Calculated properties

| Crystal | System | Theory | Remark | Result |
|---|---|---|---|---|
| pristine Ru(0001) | reaction C8H17S* → C8H17* + S* at a full inhibitor layer of 1-octanethiol (bound by OctSH → C8H17S* + ½ H2; 5.7 per nm²), 1.57 nm² cell | transition-state theory on optB88-vdW//r2SCAN+rVV10 | r2SCAN+rVV10 missed its lab check on layers' densities and losses; the products may lie far above their lowest places; with estimated vibrations | log10 of the reverse rate constant in s⁻¹ (250 °C) 10.0 |
| pristine W(110) | reaction HfI4 → HfI3* + I* at a full inhibitor layer of aniline (bound by aniline → C6H6N* + ½ H2; 2.7 per nm²), less one molecule per cell,, 1.48 nm² cell, gas at 10 Pa | transition-state theory on optB88-vdW//r2SCAN+rVV10 | not checked against measurements; other bonds change too; with estimated vibrations | log10 of the reverse rate constant in s⁻¹ (250 °C) -0.2 |
| amorphous WO3 with 4.1 OH per nm² (a model of tungsten's native oxide), carrying the product of O-H* + Ru(EtCp)(NC4H4) → O-Ru(EtCp)* + pyrrole | reaction Ru(EtCp)* + H2 → RuH(EtCp)* + H* (with that H on an atom that held the fragment), 1.46 nm² cell, gas at 10 Pa | transition-state theory on HSE06-D3(BJ)//r2SCAN+rVV10 | not checked against measurements; one patch of a glass that a learned potential made; the reference surface relaxed to a lower form | log10 of the reverse rate constant in s⁻¹ (250 °C) 7.6 |
| amorphous HfO2 with 6.7 OH per nm² | reaction O-H* + MoO2Cl2 → O-MoO2Cl* + HCl at a full inhibitor layer of 3-hexyne (bound by hexyne + H* → C6H11*; 2.5 per nm²), less one molecule per cell,, 1.19 nm² cell, gas at 10 Pa | transition-state theory on rev-vdW-DF2//r2SCAN+rVV10 | not checked against measurements; from a constrained structure, not a true saddle; one patch of a glass that a learned potential made; with estimated vibrations | log10 of the reverse rate constant in s⁻¹ (400 °C) 11.3; log10 of the reaction probability per collision (400 °C) -0.1 |
| bare C54 TiSi2(001) surface | reaction C5H7O2* + H2O → Hacac + OH* at a full inhibitor layer of acetylacetone (enol) (bound by Hacac → C5H7O2* + H*; 2.6 per nm²), 1.57 nm² cell, gas at 10 Pa | transition-state theory on r2SCAN+rVV10 | this method missed its lab check on layers' densities and losses; a structure isn't fully relaxed; the slab has a lower form | log10 of the reverse rate constant in s⁻¹ (250 °C) 9.8; Arrhenius activation energy of desorption of the gaseous product (250 °C) 1.52 eV; log10 of the prefactor of desorption of the gaseous product in s⁻¹ (250 °C) 18.1; log10 of the rate constant of desorption of the gaseous product in s⁻¹ (250 °C) 3.4 |
| pristine Ta(110) | reaction RuO4 → Ru* + O* + O* + O* + O* (in which further bonds part too), 1.23 nm² cell, gas at 10 Pa | transition-state theory on rev-vdW-DF2//r2SCAN+rVV10 | this method missed its lab check on sticking probabilities; a higher saddle may lie on the way; a lower, reacted state exists; a structure isn't fully relaxed; other bonds change too | log10 of the reverse rate constant in s⁻¹ (250 °C) -11.5; log10 of the reaction probability per collision (250 °C) 0.0 |
| Si(100)-(2×1) with one Si–NH2 and one Si–H per dimer and all Si–NH2 sites along the same edge of the row | reaction N-H* + MoCl5 → N-MoCl4* + HCl, 1.18 nm² cell, gas at 10 Pa | transition-state theory on rev-vdW-DF2//r2SCAN+rVV10 | this method missed its lab check on sticking probabilities; a higher saddle may lie on the way; other bonds change too; the adsorbed by-product has given its proton to another atom; the saddle covers only part of the step; the saddle may be that of another motion | log10 of the reverse rate constant in s⁻¹ (250 °C) 12.3 |
| amorphous SiO2 with 4.1 OH per nm² | reaction [C8H17O3P]H* + MoO2Cl2 → [C8H17O3P]MoO2Cl* + HCl at a full inhibitor layer of octylphosphonic acid (bound by OctPO3H2 + OH* → PC8H18O3* + H2O; 4.1 per nm²), 1.45 nm² cell, gas at 10 Pa | transition-state theory on r2SCAN+rVV10 | not checked against measurements; a chelated product may be lower; an unconfirmed saddle; one patch of a glass that a learned potential made; the slab has a lower form; with estimated vibrations | log10 of the reverse rate constant in s⁻¹ (400 °C) 11.6 |
| pristine Pt(111) | reaction Ru(chd)(CO)3 → Ru(chd)(CO)2* + CO* (Ru(chd)(CO)3 = tricarbonyl(1,3-cyclohexadiene)ruthenium), 1.07 nm² cell, gas at 10 Pa | transition-state theory on rev-vdW-DF2//r2SCAN+rVV10 | this method missed its lab check on sticking probabilities; a higher saddle may lie on the way; an unconfirmed saddle; from a constrained structure, not a true saddle; its electronic state is in doubt | log10 of the reverse rate constant in s⁻¹ (250 °C) 1.2 |
| Mo(110), with half a layer of O in threefold hollows (2×1) | reaction Ru(dmbd)(CO)3 → C9H9O3Ru* + H* (by C-H scission, on the surface's metal atoms; Ru(dmbd)(CO)3 = tricarbonyl(2,3-dimethylbutadiene)ruthenium), 1.12 nm² cell, gas at 10 Pa | transition-state theory on r2SCAN+rVV10 | this method missed its lab check on sticking probabilities | log10 of the reverse rate constant in s⁻¹ (250 °C) 8.7; log10 of the reaction probability per collision (250 °C) -1.4 |
| TiN(100) (clean surface) | reaction [C4H9S]* + InMe3 → Me* + [C4H9S]InMe2 (InMe3 = trimethylindium) at a full inhibitor layer of butanethiol (bound by BuSH → C4H9S* + ½ H2; 5.6 per nm²), less one molecule per cell,, 1.78 nm² cell, gas at 10 Pa | transition-state theory on rev-vdW-DF2//r2SCAN+rVV10 | not checked against measurements; from a constrained structure, not a true saddle; in the adsorbed product the ligand only bridges to the surface; the products lie above the transition state; the reference layer relaxed to a lower form; the top may be a constrained point on the way into the layer; with estimated vibrations | log10 of the reverse rate constant in s⁻¹ (250 °C) 11.9 |
| amorphous Si3N4 with 4.3 NH2 and 4.3 NH per nm², carrying the product of N-H* + MoCp2H2 → N-MoH2(C5H5)* + CpH | reaction MoH2(C5H5)* + H2 → MoH3(C5H5)* + H* (with that H on an atom that held the fragment), 1.16 nm² cell, gas at 10 Pa | transition-state theory on r2SCAN+rVV10 | not checked against measurements; its edge-sharing tetrahedra may be unusually reactive; one patch of a glass that a learned potential made; the slab has a lower form | log10 of the reverse rate constant in s⁻¹ (250 °C) 8.0 |